Simulation summary

W<sub>3</sub>TiS<sub>6</sub>Se<sub>2</sub> in P3m1
functional: PBE+D3(BJ)
formation energy: -0.92 eV per atom